{"formula": "reaction Ru(PhEt)(chd)* → Ru(chd)* + PhEt* on Ru(0001) precovered with 5.0 O per nm²", "case": "1.59 nm² cell, PhEt: ethylbenzene, chd: 1,3-cyclohexadiene", "xc": "harmonic transition-state theory on RPBE//rev-vdW-DF2", "remark": "DFT didn't follow the whole path; the saddle is mainly another motion than the bond's breaking; may be too fast, as any rise to the separated fragments isn't counted; the reactant is unbound in this method, so this means little", "200 °C forward rate constant, log10(k/s⁻¹)": -1.2, "300 °C forward rate constant, log10(k/s⁻¹)": 1.2, "400 °C forward rate constant, log10(k/s⁻¹)": 3.0}
{"formula": "the reaction SiF3* → SiF2* + F* on Mo(321)", "xc": "harmonic transition-state theory on rev-vdW-DF2", "remark": "this method missed its lab check on barriers", "200 °C forward rate constant, log10(k/s⁻¹)": 10.9, "300 °C forward rate constant, log10(k/s⁻¹)": 11.3, "400 °C forward rate constant, log10(k/s⁻¹)": 11.6, "log10 of the reverse reaction rate per site in s⁻¹ at unit coverages and 300 °C": 5.1}